monoclinic ZrO2 (space group P21/c), interstitial O, charge -1, spin 1/2, about C1 symmetry, nucleus: Zr with 8 O at 2.08 to 2.33 Å, 2.11 Å from the atom with the most spin by r²SCAN on HSE06 geometries (remark: this charge is never the stable one; the isotropic part lacks core polarization; in a test radical the isotropic part was over 25% off the all-electron value) -> anisotropic component (A∥ − A_iso)/2 of the ⁹¹Zr hyperfine tensor 0.36 MHz
single Mo adatom on hydroxylated monoclinic HfO2(-111), with 2.3 terminal OH and 2.3 bridging OH per nm², prior to any reaction with the substrate by HSE06+D3(BJ)//r²SCAN+rVV10 (remark: the same calculation in r2SCAN+rVV10 missed its lab check) -> Eb = E_slab + E_atom − E_slab+atom 1.38 eV
I/Al3Ti(110) adlayer system with atomic I on the Al termination, slab cell with a surface area of 1.4 nm² by r²SCAN+rVV10//rev-vdW-DF2 (remark: not checked against measurements) -> mean energy of formation per adsorbate from I2(g) at 0.7 per nm² -1.70 eV, mean energy of formation per adsorbate from I2(g) at 2.1 per nm² -1.72 eV, mean energy of formation per adsorbate from I2(g) at 2.9 per nm² -1.73 eV, mean energy of formation per adsorbate from I2(g) at 3.6 per nm² -1.73 eV, mean energy of formation per adsorbate from I2(g) at 4.3 per nm² -1.74 eV, mean energy of formation per adsorbate from I2(g) at 5.0 per nm² -1.68 eV
Mo(110) surface with a 1/2 ML (2×1) oxygen overlayer in threefold sites, surface Mo atom (bonded to 2 O and 10 Mo, and to Ru of the adsorbate; 1.1 Å below the adsorbate-free surface's top heavy atom) beside intact adsorbed (benzene)(1,3-cyclohexadiene)ruthenium, θ = 0.89 nm⁻² by RPBE ΔSCF on r²SCAN+rVV10 geometries (remark: its lab check passed, but had no case like this; partly dissociated, with a bond stretched by over 18%; at best metastable, as a reacted form is lower) -> Mo 3d5/2 BE (vs. EF, one-point calibration to experiment) 228.14 eV, Mo 3d5/2 core-level shift with respect to the substrate line 0.24 eV
TiSi2 (space group Fddd), randomly placed Ti vacancies, 11.9 per 100 lattice sites, or 36% of the Ti sites by DFT (PBEsol) -> density 3.63 g/cm^3, ΔV/V0 vs. the defect-free crystal with equal site count (uncertainty ≥ 0.5 percentage points) -3.7 %
Ru(C6H6)(chd) adsorbed on Ru(0001) precovered with 3.8 NH per nm², 1.59 nm² cell, chd: 1,3-cyclohexadiene by optB88-vdW//rev-vdW-DF2 (remark: the same calculation in rev-vdW-DF2 missed its lab check on clean surfaces) -> adsorption energy ΔE_ads (exothermic negative) -1.05 eV, change in adsorption energy relative to the clean surface (positive = weaker binding) 0.60 eV
wurtzite gallium(III) nitride, Ga vacancy defect complexed with Sn substituting for Ga, μ_tot(q = -1) = 1 μB, μ_tot(q = -2) = 0 μB by HISS + one-dimensional multiphonon theory with HSE06 coupling (remark: such values missed their lab check badly, and real capture can be far faster) -> direct NMP electron capture cross section, 300 K, charge state -1 8.8e-22 cm²
gaseous B2Br4, name: diboron tetrabromide by CCSD(T)//ωB97X-D3(BJ) (remark: not checked against measurements) -> electron affinity (vertical) 0.64 eV, EA (adiabatic) 2.08 eV, anion VDE 2.48 eV
atomic N adsorbed on α-cristobalite SiO2(101) with 2.4 OSiMe3 and 2.4 OH per nm², coverage 0.61 per nm², reacted: CH3N (with CH3 from the surface, on Si) by rev-vdW-DF2//r²SCAN+rVV10 (remark: not checked against measurements; one of several forms of this termination; other products may be lower) -> reactive adsorption energy relative to the gas-phase molecule (negative = exothermic) -3.91 eV
NiSi2 thermal ALD (substrate: Si-terminated NiSi2(111), first pulse: Ni(tmeda)Cl2, second pulse: SiH4), doses: 10 Pa for 2 s then 100 Pa for 10 s, with 5 s purges, tmeda: tetramethylethylenediamine by a mean-field microkinetic model on RPBE//rev-vdW-DF2 (worse than guessing on published processes) (remark: this model missed its lab check; growth from the precursor alone may be false; the model has no sink for the precursor's carbon, so any that stays limits growth; some by-products' volatility is assumed; the precursor may be bound too weakly, as this method favours another spin; saturation is unsure, as dense layers rebuild the surface; no growth of NiSi2; that may be false, as this functional puts deposition too far uphill; not yet steady) -> net number of Ni atoms deposited per unit area per cycle at 200 °C -0.015 atoms/nm², net number of Si atoms deposited per unit area per cycle at 200 °C -0.017 atoms/nm², net number of Ni atoms deposited per unit area per cycle at 300 °C 0.00 atoms/nm², net number of Si atoms deposited per unit area per cycle at 300 °C 0.00 atoms/nm², net number of Ni atoms deposited per unit area per cycle at 400 °C 0.061 atoms/nm², net number of Si atoms deposited per unit area per cycle at 400 °C 0.0058 atoms/nm²
amorphous InGaZnO4 (a-InGaZnO4), Zn atom (neighbours O at 1.93, 1.98, 2.07 and 2.14 Å; nearest metal Ga at 3.06 Å; 2.06 Å from the defect) at an O vacancy (charge +2; the missing O was bonded to 1 Ga and 3 Zn; nearest metals Zn at 2.1 Å, Zn at 2.1 Å, Ga at 2.1 Å, Zn at 2.3 Å and Ga at 3.1 Å) by r²SCAN ΔSCF (remark: not checked against measurements; a learned potential made the glass; without the cell's charged background, about 0.2 eV higher per unit of positive charge) -> zinc 2p core-level binding energy minus its mean value in the film without defects 0.87 eV
tetragonal (P4mm) KNbO3(001) sandwiched between short-circuited Al(001) electrodes, 17 cation planes thick, ending in NbO2, fcc Al strained to fit the film, abrupt single-domain model, at the interface that the polarization points toward by r²SCAN+rVV10 (remark: not checked against measurements) -> areal number density of film O to electrode Al contacts 12.7 per nm², smallest interatomic separation between film-side O and electrode-side Al 2.00 Å, average O(film)–Al(electrode) contact distance 2.00 Å, areal number density of film Nb to electrode Al contacts 25.4 per nm², smallest interatomic separation between film-side Nb and electrode-side Al 2.83 Å, average Nb(film)–Al(electrode) contact distance 2.83 Å
amorphous WO3, OH coverage 4.1 nm⁻² (native WOx model), reaction [C4H12NSi]H* + MoO2Cl2 → [C4H12NSi]MoO2Cl* + HCl at a full inhibitor layer of bis(dimethylamino)dimethylsilane (bound by SiMe2(NMe2)2 + 2 H* → SiC4H13N* + C2H7N; 2.0 per nm²), 1.46 nm² supercell, gas pressure 10 Pa by transition-state theory on ωB97M-V//r²SCAN+rVV10 (remark: not checked against measurements; a product has no bond to the surface, and might desorb; from a constrained structure, not a true saddle; one patch of a glass that a learned potential made; other bonds change too; the reference layer relaxed to a lower form; with estimated vibrations) -> base-10 logarithm of the reverse rate coefficient in s⁻¹ at 400 °C 8.0
Al-doped monoclinic ZrO2 (P21/c) with Al on 6.25% of cation sites and charge-compensating vacancies on 1.56% of O sites, Zr30Al2O63 SQS supercell, one configuration, matched to the polar phase's (111) plane at +3% biaxial strain, own lowest-energy orientation by DFT (PBEsol) (remark: not checked against measurements) -> minimum pseudocubic lattice parameter 4.982 Å, intermediate pseudo-cubic cell parameter 5.142 Å, long-axis lattice parameter of the pseudocubic cell 5.311 Å
amorphous Al2O3 with 7.2 OH/nm², reaction MoCl5 → MoCl4* + Cl* at a full inhibitor layer of butylsilane (bound by SiH3(nBu) + H* → SiC4H11* + H2; 2.7 per nm²), in-plane cell area 1.11 nm² by r²SCAN+rVV10 (remark: an unconfirmed saddle; one patch of a glass that a learned potential made; the slab has a lower form) -> Mo–O distance of the forming or breaking bond in the activated complex 2.08 Å, Cl–Al distance of the forming or breaking bond in the activated complex 2.50 Å, Mo–Cl distance of the forming or breaking bond in the activated complex 2.50 Å, O–Al distance of the forming or breaking bond in the activated complex 2.60 Å
beta-gallia, Cu substituting for Ga, charge +1, spin 3/2, on the Ga site with 6 O at a mean 2.00 Å, about Cs symmetry, nucleus: O with 3 Ga at 1.89 to 2.04 Å, 3.24 Å from the atom with the most spin by HSE06 hybrid DFT -> ¹⁷O principal hyperfine coupling constant (smallest in magnitude) -1.69 MHz, ¹⁷O principal hyperfine coupling constant (middle by magnitude) -1.85 MHz, ¹⁷O A-tensor eigenvalue of largest magnitude -60.1 MHz, core-polarization contribution to the ¹⁷O isotropic hyperfine coupling constant 16.6 MHz
non-polar orthorhombic HfO2 (space group Pbcn) doped with 6.25 cat.% Al and charge-balanced by oxygen vacancies on 1.56% of oxygen sites, Hf30Al2O63 SQS supercell, one configuration, matched to the polar phase's (001) plane at -1% biaxial strain, own lowest-energy orientation by r²SCAN+rVV10 (remark: not checked against measurements) -> ΔE relative to the polar Pca2_1 film 47.0 meV per formula unit
regular Al-O bond near the interface of Al2O3 on cation-terminated In0.5Ga0.5As(001), 1.3 Å into the amorphous Al2O3 from interface 1, the upper cation-terminated (001) face of In0.5Ga0.5As against Al2O3, total charge 0, reaction: among the atoms of Al-O + H2, a step that breaks Ga-O, O-Al, O-Al and H-H and forms Ga-H, In-O and O-H by HSE06 hybrid DFT (remark: one path at one site in one model; a more direct path may be much lower; the start differs between HSE06 and r2SCAN; not checked against measurements) -> Ea (forward) 2.12 eV
amorphous InGaZnO_x (In/Ga/Zn molar ratio 5/1/6), In atom (bonded to 6 O at 2.10 to 2.29 Å), defect-free quenched configuration #4 by LAK on r²SCAN geometries (remark: such values missed their lab check, which had only other elements; a learned potential made the glass) -> C_Q(¹¹⁵In) 135 MHz
gaseous Rh(chd)Cl, chd: 1,3-cyclohexadiene by ωB97X-D3(BJ) -> μ 5.75 D
dissociation of an isolated ZrCl4(CO) molecule into ZrCl3(CO) and Cl⁻ upon capture of a free electron by r²SCAN-D4//ωB97X-D3(BJ) (remark: not checked against measurements) -> thermochemical onset at 0 K 0.76 eV
gaseous TaCl(OMe)⁻, triplet, anion of: chloro(methoxo)tantalum by ωB97X-D3(BJ) (remark: a ground state's spin is unsure) -> Hirshfeld charge q(Ta) -0.33 e, Hirshfeld charge q(Cl) -0.37 e, charge on the MeO ligand from Hirshfeld population analysis -0.30 e, Ta Hirshfeld spin population 2.00, Cl Hirshfeld spin population 0.01, Hirshfeld spin population of the methoxide ligand -0.01
α-phase AlF3(11-20), reaction AlH* + F* + SiH4(g) → AlH2* + SiH3F(g) at a top Al atom (originally bonded to 5 F), 1.39 nm² slab cell by rev-vdW-DF2//r²SCAN+rVV10 (remark: not checked against measurements) -> reaction energy of ligand uptake 1.06 eV
SiO2/GaN(1-100) interface, mean line of the regular O atoms inside the amorphous SiO2 in a stack by HSE06 ΔSCF (remark: one small model of the interface) -> O 1s line position on the binding-energy scale (GaN VBM at zero, calibrated to one measured line) 529.73 eV